Computed values

[rev-vdW-DF2] amorphous SiO2 surface model (OH coverage = 4.1 nm⁻²), band of the rock of CH2 bonded to C and N (mixed with the rock of CH3 bonded to C; 2 modes per cell) at the reacting site after the step O-H* + SiMe3(NEt2) → O-SiMe2(NEt2)* + CH4, slab model with a cell area of 1.5 nm² (remark: not checked against measurements; one small patch, and a learned potential made the glass; the product may have lower forms): integrated IR absorption intensity per cell, polarised along the surface normal = 2.9 km/mol